DFT results

Compound	Symmetry	Method	Remark	Spin polarisation near the Fermi level [%]
pyrite-type manganese ditelluride	Pa3̄	LDA (VWN)	doubtful: differences from other cells or methods may come from unequal k-meshes, smearings or other settings	-33.22
Bi₃CoLa₂Rh₄	P4̄m2	DFT (PBEsol)	doubtful	-28.92